First-principles data

When gallium-site manganese next to gallium-site scandium (MnGa–ScGa) in wurtzite gallium mononitride in No. 186 (charge -1, spin 5/2, about Cs symmetry, nucleus: Ga with 4 N at 1.91 to 1.96 Å, 3.21 Å from the atom with the most spin, mean of 4 alike) is calculated with DD-PBE0 on HSE06 geometries (remark: the isotropic part lacks core polarization), the ⁶⁹Ga isotropic hyperfine coupling is 10.6 MHz and the Ga-69 dipolar hyperfine constant A_dip (A∥ = A_iso + 2A_dip) is 0.61 MHz.